* LiYPdSn in F-43m, no. 216: DFT-PBEsol volume per atom 18 Å3/atom